[r2SCAN+rVV10] Si(111) whose top-layer Si atoms each carry one F, etch step (*Si)3Si• + CF3I(g) → (*Si)3SiI + CF3(g) (the dangling bond taking I from CF3I), 1.15 nm² slab cell (remark: this method missed its lab check on barriers; no saddle was found; semilocal DFT tends to lower or remove radicals' barriers; the barrier from the intact adsorbed state is unknown): activation barrier (from the start of the path) = 0.00 eV, overall barrier (largest rise from any state to a later one, desorption included) = 0.18 eV
[HSE06-D3(BJ)//r2SCAN+rVV10] clean Si(001)-(2×1) with one top-layer Ge neighbour that is not bonded to the reaction site, at the nearest like site, reaction BH3(g) → BH2* + H* (dissociative adsorption) at the two atoms of one dimer (bare Si and bare Si), in-plane supercell area 2.36 nm² (remark: r2SCAN+rVV10 missed its lab check on barriers): activation barrier (from the adsorbed state) = 0.09 eV, transition-state energy (relative to the separated reactants) = -2.04 eV, reverse barrier = 0.01 eV
[ωB97M-V//r2SCAN+rVV10] a-SiO2, surface OH number density = 4.1 per nm², etch step (*O)3Si(OH) + HF(g) → (*O)3SiF + H2O(g) (HF replacing OH), site with one Si atom initially bonded to four O atoms (1.60, 1.63, 1.64, 1.64 Å), 1.45 nm² surface cell (remark: r2SCAN+rVV10 missed its lab check on barriers; one patch of a glass that a learned potential made; one site of one small amorphous model; the surface is metastable, as it has a lower form): activation barrier (from the adsorbed state) = 1.28 eV, transition-state energy (relative to the separated reactants) = 0.79 eV, reverse barrier (from the adsorbed products) = 1.35 eV
[HSE06-D3(BJ)//r2SCAN+rVV10] NH2/NH-terminated β-Si3N4(0001) (6.0 and 6.0 nm⁻², respectively), etch step (*N)2(*NH)Si(NH2) + HF(g) → (*N)2SiF(NH2)···*NH2 (HF adding across the Si-N back bond (to *NH)), 1.50 nm² slab cell (remark: r2SCAN+rVV10 missed its lab check on barriers; a higher saddle may lie on the way; the saddle covers only part of the step): activation barrier (from the adsorbed state) = 1.45 eV, transition-state energy (relative to the separated reactants) = 0.72 eV, reverse barrier = 0.34 eV